{"formula": "AuNbRu", "sg": "Cmcm, no. 63", "case": "(100) surface, 9.2 Å thick", "xc": "r²SCAN+SOC", "vacuum work function [eV]": 4.15}
{"formula": "Rh3W", "sg": "Pmmn, no. 59", "case": "(001) surface, 14.2 Å thick", "xc": "DFT-HSE06", "vacuum work function [eV]": 5.00}
{"formula": "Mg3IrAu2", "sg": "P4/mmm", "case": "(110) surface, 8.8 Å film", "xc": "MS0", "vacuum work function [eV]": 4.29}
{"formula": "MoPt2", "sg": "Immm, no. 71", "case": "(001) surface, 16.5 Å thick", "xc": "DFT-PBEsol", "vacuum work function [eV]": 5.52}
{"formula": "Mg2ScSn3", "case": "slab model of the (100) surface, thickness ≈ 9 Å, indexed as {110} in the underlying tetragonal cell, In substituted for the outermost Mg", "xc": "HISS", "vacuum work function [eV]": 4.09}
{"formula": "IrZr3", "sg": "I-42m, no. 121", "case": "(100) surface, 13.3 Å thick", "xc": "DFT-HSE06", "vacuum work function [eV]": 3.37}
{"formula": "Ba3Au3Ag2", "sg": "Cmcm", "case": "(010) surface, 11.6 Å film", "xc": "DFT (LDA)", "vacuum work function [eV]": 1.63}
{"formula": "AsN2PV4", "sg": "P-6m2, no. 187", "case": "(11-20) surface, 7.5 Å thick", "xc": "r²SCAN+SOC", "vacuum work function [eV]": 4.67}
{"formula": "CaTiSb2", "sg": "R3m", "case": "(11-20) surface, 6.0 Å film", "xc": "DFT-PBEsol", "vacuum work function [eV]": 3.53}
{"formula": "CHfN4Zr4", "sg": "Imm2, no. 44", "case": "(010) surface, 9.1 Å thick", "xc": "DFT-PBEsol", "vacuum work function [eV]": 2.41}
{"formula": "AlMgPt2", "sg": "P4/mmm, no. 123", "case": "(110) surface, 4.1 Å thick", "xc": "DFT-r2SCAN", "vacuum work function [eV]": 4.44}
{"formula": "PdSnU", "sg": "P63/mmc, no. 194", "case": "(10-10) surface, 8.5 Å thick", "xc": "PBEsol+SOC", "vacuum work function [eV]": 4.69}
{"formula": "AuGeLa2", "sg": "Fm-3m, no. 225", "case": "(110) surface, 10.5 Å thick", "xc": "optPBE-vdW", "vacuum work function [eV]": 3.19}
{"formula": "SnTi2", "sg": "I4/mmm, no. 139", "case": "(001) surface, 9.0 Å thick", "xc": "r²SCAN+SOC", "vacuum work function [eV]": 3.51}
{"formula": "In3RhSc3Sn2", "sg": "P-62m, no. 189", "case": "(10-10) surface, 19.0 Å thick", "xc": "DFT-HSE06", "vacuum work function [eV]": 3.90}
{"formula": "AlMn2Si", "sg": "I4/mmm, no. 139", "case": "(100) surface, 5.6 Å thick", "xc": "r²SCAN+rVV10", "vacuum work function [eV]": 4.42}